Calculated properties

With B3LYP-D4/C-PCM, we obtain for the third transition state of the Si-Ge bond rupture mechanism in the wet etching of SiGe by aqueous OH⁻ (cluster model Si(GeH3)(OH)2-GeH3) (6 further explicit waters, etchant at 1 mol/L, associative path; at this point: H transfer) a Si-Ge distance (bond to the leaving group) of 4.156 Å and a magnitude of the imaginary frequency of 1358 cm-1.
With hybrid DFT (HSE06), we obtain for a zinc-on-magnesium substitution in magnesium monoxide (space group No. 225) (spin-polarized, total moment 1 μB at charge state +1 and 0 μB at charge state 0) a mass-weighted displacement ΔQ between the charge states (+1/0) of 1.04 amu^½ Å and a largest displacement of an atom between the charge states (+1/0) of 0.09 Å.
With r2SCAN+rVV10, we obtain for a barium-on-molybdenum substitution in 3R-moly disulfide (remark: this charge state isn't settled) a distance from the Ba atom to its nearest neighbour, S (charge 0) of 2.69 Å, a displacement of the Ba atom from the lattice site (charge 0) of 1.19 Å, a distance from the Ba atom to its nearest neighbour, S (charge -1) of 2.68 Å, a displacement of the Ba atom from the lattice site (charge -1) of 1.07 Å, a distance from the Ba atom to its nearest neighbour, S (charge -2) of 2.70 Å and a displacement of the Ba atom from the lattice site (charge -2) of 0.90 Å.
With harmonic transition-state theory on optB88-vdW//rev-vdW-DF2, we obtain for the reaction (CH3)2NNH2* → N(CH3)2* + NH2* on Rh(111) precovered with 3.0 PF3 per nm² (1.01 nm² cell) (remark: the same calculation in rev-vdW-DF2 missed its lab check on clean surfaces' barriers; the layer rearranges into a higher form than its reference, and a lower one may exist; any barrier to entering the layer is left out; may be too fast, as any rise to the separated fragments isn't counted) a log10 of the reaction probability per collision from the gas (300 °C, if the layer doesn't block it) of 0.0.
With DD-PBE0 on HSE06 geometries, we obtain for a complex of a carbon-on-oxygen substitution and a tantalum-on-hafnium substitution in o-hafnium(IV) oxide (space group No. 29) (charge 0, spin 1/2, on the O site with 3 Hf at a mean 2.10 Å, about C1 symmetry, nucleus: O with 4 Hf at 2.13 to 2.25 Å, 2.83 Å from the atom with the most spin) (remark: this charge is never the stable one; the electron may be partly the host's own) an isotropic ¹⁷O hyperfine coupling a of -10.7 MHz, an axial ¹⁷O hyperfine coupling b (A∥ = a + 2b) of -3.53 MHz, a quadrupole coupling eQVzz/h of ¹⁷O of -1.28 MHz and a net spin on the atom (in its Voronoi cell) of 0.025 electrons.
With rev-vdW-DF2, we obtain for CH3 adsorbed on Ru(0001) precovered with 2.5 acac per nm² (1.59 nm² cell, acac: acetylacetonate) (remark: this method missed its lab check on clean surfaces) an adsorption energy (negative if bound) of -2.45 eV.
With HSE06 + one-dimensional multiphonon theory, we obtain for a complex of a boron-on-gallium substitution and an iron-on-gallium substitution in wurtzite gallium mononitride (space group No. 186) (spin-polarized, total moment 4 μB at charge state +1 and 5 μB at charge state 0) (remark: may be a broken-symmetry spin state; from an extrapolated curve; such values missed their lab check badly, and real capture can be far faster) a direct multiphonon capture cross-section at 300 K (hole capture at charge 0) of 1.8e-17 cm², a direct multiphonon capture cross-section at 150 K (hole capture at charge 0) of 9.4e-21 cm², a direct multiphonon capture cross-section at 450 K (hole capture at charge 0) of 2.5e-16 cm², a direct multiphonon capture coefficient at 300 K (hole capture at charge 0) of 1.8e-10 cm³/s and an activation energy of the capture cross-section near 300 K (hole capture at charge 0) of 0.20 eV.
Calculations on the gas-phase oxidative addition Ru(cod)(CO)2 + HCl → RuH(cod)Cl(CO)2 (cod: 1,5-cyclooctadiene) with r2SCAN-D4//ωB97X-D3(BJ) (remark: the same calculation in ωB97M-V missed its lab check on transition metals' reaction enthalpies) yield a reaction enthalpy at 298 K of -129.1 kJ/mol.
Calculations on an O atom (of a hydroxyl; neighbours In at 2.09 Å (which has 5 O), In at 2.28 Å (6 O), In at 2.41 Å (6 O); H at 0.972 Å; 0.97 Å from the defect) at interstitial H (charge +1; as a hydroxyl; nearest metals In at 2.5 Å, In at 2.5 Å, In at 2.8 Å, In at 3.0 Å and In at 3.3 Å) in amorphous In-Ga-Zn oxide (In:Ga:Zn = 4:1:1) with HSE06 on r2SCAN geometries (remark: such values missed their lab check; a learned potential made the glass) yield a quadrupole coupling C_Q of ¹⁷O of -5.41 MHz and a field-gradient asymmetry η of 0.51.
With DFT (r2SCAN), we obtain for an extra Hf atom in hydrogenated amorphous silicon nitride (SiN:H) with 20% H (charge 0, mean over cells' lowest sites) (remark: the glass is a bond-switching model) a Bader charge of Hf of 2.32 e and a net spin moment of 0.0 μB.
With PW6B95-D3(BJ)//ωB97X-D3(BJ), we obtain for the ligand-exchange pathway from Ta(CH3)3Cl2 + Zn(C2H5)2 to Ta(C2H5)(CH3)3Cl + Zn(C2H5)Cl in the gas phase (remark: not checked against measurements) a reaction enthalpy at 298 K of 26.5 kJ/mol.
With HSE06 on r2SCAN geometries, we obtain for an O atom (bonded to 3 In; 3.22 Å from the defect) at an O vacancy holding one H (charge +1; as H on metal; the missing O was bonded to 3 In and 1 Zn; nearest metals Zn at 1.8 Å, In at 2.2 Å, In at 2.3 Å, In at 2.8 Å and In at 2.9 Å) in amorphous In-Zn mixed oxide with a molar In-to-Zn ratio of 1:1 (remark: such values missed their lab check; a learned potential made the glass) a quadrupole coupling C_Q of ¹⁷O of 4.71 MHz.
With r2SCAN+rVV10, we obtain for B1 CaO with 2 substitutional Zn on the Ca sublattice per 16-formula-unit supercell (one quasi-random cell, stress-free, space group Fmm2, pseudocubic axes a ≤ b ≤ c) (remark: not checked against measurements; functionals disagree on whether it's polar; includes local shifts around the defects) a mean polar displacement of Ca along a of 0.000 Å, a mean polar displacement of Ca along b of 0.001 Å, a mean polar displacement of Ca along c of 0.001 Å and an ionic polarization from formal charges of 0.3 μC/cm².
Calculations on a selenium-on-nitrogen substitution in β-trisilicon tetranitride (space group No. 176) (N 2c site on the threefold axis, -1 charge state, free-carrier scattering neglected, defect concentration 1 × 10²⁰ cm⁻³) with PBEsol (partly with r2SCAN force constants) + T-matrix and Boltzmann transport (remark: the same calculation in r2SCAN missed its lab check on dopants that give free carriers; the defect's scattering is probably a little low; may not be converged in the phonon mesh; this method makes the pure crystal's conductivity far too high) yield a lattice thermal conductivity at 300 K (perpendicular to c) of 47.9 W/(m K) and a lattice thermal conductivity at 300 K (along c) of 88.0 W/(m K).
Calculations on a Zn atom (bonded to 4 O; 3.72 Å from the defect) at interstitial H (charge -1; as a hydroxyl; nearest metals Ga at 2.4 Å, Ga at 2.4 Å, Ga at 2.6 Å, Ga at 2.9 Å and Ga at 3.0 Å) in amorphous Ga-Zn mixed oxide with a molar Ga-to-Zn ratio of 2:1 with LAK on r2SCAN geometries (remark: such values missed their lab check; a learned potential made the glass; metals trap two of the electrons; includes a lasting rearrangement of the glass) yield a quadrupole coupling C_Q of ⁶⁷Zn of 34.3 MHz.
With LAK on r2SCAN geometries, we obtain for an In atom (bonded to 5 O; 2.63 Å from the defect) at interstitial H (charge -1; as a hydroxyl; nearest metals In at 2.6 Å, In at 2.6 Å, In at 2.8 Å, In at 2.9 Å and In at 3.3 Å) in amorphous In-Ga oxide (In:Ga = 2:1) (remark: such values missed their lab check, which had only other elements; a learned potential made the glass; metals trap two of the electrons, and in HSE06 such forms are almost never as stable as charge +1) a quadrupole coupling C_Q of ¹¹⁵In of 336 MHz.
With DD-r2SCAN, we obtain for a carbon-on-aluminum substitution in sapphire (aluminum(III) oxide) (net spin moment: 0 μB for charge -1, 1 μB for charge -2, metastable defect configuration for charge -1) (remark: it has rearranged away from the named sites; one charge is never the lowest (negative U)) a mass-weighted displacement ΔQ between the charge states (-1/-2) of 6.32 amu^½ Å and a largest displacement of an atom between the charge states (-1/-2) of 0.98 Å.
Calculations on a complex of a selenium substitutional and a tellurium substitutional in c-elemental silicon (most stable geometry for each charge state) with hybrid DFT (HSE06) yield a lowest principal value of the elastic dipole (positive if it expands the crystal) (charge +1, Fermi level at the valence band top) of 8.0 eV, a middle principal value of the elastic dipole (positive if it expands the crystal) (charge +1, Fermi level at the valence band top) of 8.0 eV and a highest principal value of the elastic dipole (positive if it expands the crystal) (charge +1, Fermi level at the valence band top) of 15.2 eV.
Calculations on the band of the S-H stretch of hydrogen-bonded SH2 bonded to Zn (the higher in wavenumber of 2 such; one mode per cell) on zinc-blende ZnS(110), with one H2S for each top Zn, a third of them split into SH and H (1.2 nm² cell) with r2SCAN+rVV10 yield a mean length of the stretching bonds of 1.374 Å, a Cartesian force constant between the bond's two atoms (along the bond) of 18.7 eV/Å² and a hydrogen-bond length from H to S of 2.26 Å.
With hybrid DFT (HSE06), we obtain for a copper-on-aluminum substitution in zincblende aluminium arsenide (space group No. 216) (most stable geometry for each charge state) (remark: not checked against measurements) a change in formation energy at a hydrostatic volume change of -1.5% (charge -1, Fermi level at the valence band top) of -22 meV, a change in formation energy at a hydrostatic volume change of +1.5% (charge -1, Fermi level at the valence band top) of 18 meV, a change in formation energy at -2% biaxial strain in the (001) plane in the most favourable orientation (charge -1, Fermi level at the valence band top) of -179 meV, a change in formation energy at +2% biaxial strain in the (001) plane in the most favourable orientation (charge -1, Fermi level at the valence band top) of -224 meV, a change in formation energy at -1% strain under uniaxial stress along [110] in the most favourable orientation (charge -1, Fermi level at the valence band top) of -111 meV and a change in formation energy at +1% strain under uniaxial stress along [110] in the most favourable orientation (charge -1, Fermi level at the valence band top) of -55 meV.
Calculations on a 3-layer stack of α-In2Se3 (fourfold side down) in AbBcA CaAbC BcCaB stacking (sites lettered from the bottom, anions in capitals) with optB86b-vdW (remark: not checked against measurements; rough, as the gap is nearly or fully closed) yield an electrostatic potential step (vacuum above minus below) of -2346.9 mV and an out-of-plane 2D polarization (positive upward) of -20.78 pC/m.
With RPBE, we obtain for diffusion of the interstitial H along the coincidence interface of Si-terminated CoSi2(111) with β-Si3N4(0001) (coincidence-site match of 4:1 surface cells, θ = 0°, Si3N4 strain -1.2%, -1.2%) (remark: the same calculation in r2SCAN missed its lab check; an idealized interface; depends on the coverage, as the cell is narrow) a migration barrier (along [-101]) of 1.25 eV, a migration barrier (along [1-21]) of 1.25 eV, a migration barrier in the easiest direction minus the bulk's of 1.03 eV and a migration barrier in the easiest direction minus the bulk's, plus the segregation energy of -0.28 eV.
With DFT (r2SCAN), we obtain for an O atom (bonded to 3 Ga; 3.62 Å from the defect) at an O vacancy holding one H (charge +1; as H on metal; the missing O was bonded to 1 In, 2 Ga and 1 Zn; nearest metals Ga at 2.0 Å, Zn at 2.1 Å, In at 2.3 Å, Ga at 2.4 Å and Ga at 3.4 Å) in amorphous In-Ga-Zn-O (In:Ga:Zn = 2:3:1) (remark: such values missed their lab check; a learned potential made the glass; includes a lasting rearrangement of the glass) a quadrupole coupling C_Q of ¹⁷O of 5.01 MHz and a field-gradient asymmetry η of 0.38.
Calculations on an H atom (neighbours In at 1.80 Å (which has 5 O), In at 2.00 Å (5 O); nearest O at 2.44 and 2.53 Å) at an O vacancy holding two H (charge 0; as two H on metals; the missing O was bonded to 3 In; nearest metals In at 2.0 Å, In at 2.3 Å, In at 2.5 Å, Zn at 2.9 Å and In at 3.4 Å) in amorphous In-Zn mixed oxide with a molar In-to-Zn ratio of 5:1 with LAK on r2SCAN geometries (remark: such values missed their lab check, which had only other elements; a learned potential made the glass) yield a quadrupole coupling C_Q of ²H of 0.074 MHz and a field-gradient asymmetry η of 0.09.